Computed values

| Formula | Space group | Case | Method | Result |
|---|---|---|---|---|
| NiSi | Pnma, No. 62 | Al-N pair (Al on Si's site and N off-centre on a vacant Ni site), MnP-type lattice, 96-site supercell, 4.05 Å apart on sites 3.48 Å apart, with 1 host neighbour(s) in common, N next to 3 Si and 1 Ni | r2SCAN | relaxation volume change ΔV$_{rel}$ on pairing 0.3 Å³; maximum host-atom displacement 0.54 Å; partial charge on aluminum from Bader analysis 1.95 e; nearest Al–Ni separation 2.37 Å; displacement of Al from the ideal lattice site 0.12 Å; partial charge on nitrogen from Bader analysis -2.19 e |
| Cu | Fm$\bar{3}$m, No. 225 | Ni-B pair (Ni on Cu's site and interstitial B), 4.03 Å pair in a 108-site cell, 1 host atom common to both first shells, B–Cu coordination number 6 | r2SCAN | relaxation volume change ΔV$_{rel}$ on pairing 0.0 Å³; maximum host-atom displacement 0.16 Å; partial charge on nickel from Bader analysis -0.07 e; nearest Ni–Cu separation 2.44 Å; displacement of Ni from the ideal lattice site 0.04 Å; partial charge on boron from Bader analysis -0.25 e |